| crystal | theory | height of Si above the clean surface's top atoms [Å] | displacement of Si from the lattice site [Å] | distance from Si to the nearest Si [Å] | Bader charge of Si [e] | largest displacement of a host atom [Å] |
|---|---|---|---|---|---|---|
| Si in place of one Co atom in the top plane of the Co/Si-terminated CoSi2(110) surface | rev-vdW-DF2 | 0.32 | 0.32 | 2.54 | -0.23 | 0.28 |